DFT results

optB88-vdW//rev-vdW-DF2 run on surface-bound CH3CH2CH2 on aluminum-terminated Ni2Al3(10-11) (remark: the same calculation in rev-vdW-DF2 missed its lab check) finished: formation energy w.r.t. CH4(g) + H2(g) = 0.95 eV
r2SCAN meta-GGA run on amorphous InGaZnO_x (In/Ga/Zn molar ratio 2/1/3), O atom (bonded to 1 In, 1 Ga and 2 Zn at 1.90 to 2.18 Å), pristine structure from quench run 5 (remark: such values missed their lab check; a learned potential made the glass; the sign means little, as η is near 1) finished: ¹⁷O quadrupolar coupling constant C_Q = 1.69 MHz, electric field gradient asymmetry parameter = 0.94
LC-ωPBE-D3(BJ)/SMD//B3LYP-D4 run on the aqueous cleavage of the In-O bond of InF2(H2O)-OIn(OH)2(H2O) (a cluster model of In2O3) by HF with H3O⁺, 3 further explicit waters, etchant at 1 mol/L, its parts already together, a path on which the metal first binds the new group (remark: this method missed its lab check; includes the metal's uptake of water; the metal may hold too few waters; forms with a further bridge, which can be much lower, were left out) finished: Gibbs free energy of the product complex relative to the separated reactants at 25 °C = -120.5 kJ mol⁻¹
PBEsol ΔSCF on HSE06 geometries run on amorphous Al2O3/amorphous In3GaZn2O8 heterostructure, O atom (bonded to 1 Zn at 1.94 Å, 1 Ga at 1.99 Å and 1 In at 2.19 Å; 3.1 Å from the defect's centre; 2.7 Å into the amorphous In3GaZn2O8 from the interface) at an O vacancy with added N (charge -1; 0.1 Å into the amorphous In3GaZn2O8 from the interface) in a stack (remark: atoms' shifts narrowly missed their lab check; one small model of the interface) finished: oxygen 1s binding energy minus its average over the interior of the amorphous In3GaZn2O8 lacking the defect = -0.22 eV, initial-state contribution to the O 1s core-level shift relative to the mean line position inside defect-free amorphous In3GaZn2O8 = -0.15 eV, O 1s final-state shift, referenced to the mean peak position in the interior of the pristine amorphous In3GaZn2O8 = -0.07 eV